DFT results

With r2SCAN+U, we obtain for Y2MnCrO6 [P2_1/c] a total magnetic moment per atom of 0.00 μB per atom.
With r2SCAN+rVV10, we obtain for InPuBr4 [C2/c] a total magnetic moment per atom of 0.83 μB per atom.
With r²SCAN, we obtain for Ba2LuO4 [I4/mmm] a total magnetic moment per atom of 0.14 μB per atom.
Calculations on YbRu2Ge2 [I4/mmm] with r²SCAN yield a total magnetic moment per atom of 0.00 μB per atom.
Calculations on YSc6Hf2 [P-6m2] with r²SCAN yield a total magnetic moment per atom of 0.08 μB per atom.
With r2SCAN+rVV10, we obtain for AgPbUS4 [Imma] a total magnetic moment per atom of 0.00 μB per atom.
With r2SCAN+U, we obtain for V3O5F [P2/m] a total magnetic moment per atom of 0.44 μB per atom.
With r²SCAN, we obtain for V2FeB2 [P4/mbm] a total magnetic moment per atom of 0.00 μB per atom.